Calculated properties

Calculations on V_O + F near the interface of a-Al2O3 on a-InGaZn4O7 (0.2 Å into the a-Al2O3 from interface 1) with HSE (remark: one site in one model; a nearby site is lower; a lower state of another sort isn't counted; a lower structure may be missing; not checked against measurements) yield an E_B, positive when bound, relative to interstitial F 7.0 Å deep in amorphous InGaZn4O7, E_F = E_VBM of amorphous InGaZn4O7 of -1.12 eV, an E_B, positive when bound, relative to interstitial F 7.0 Å deep in amorphous InGaZn4O7, E_F at the centre of the amorphous InGaZn4O7 gap of 1.36 eV and a binding energy of F relative to interstitial F at 7.0 Å into the amorphous InGaZn4O7, positive for bound, E_F at the a-InGaZn4O7 CBM of 1.44 eV.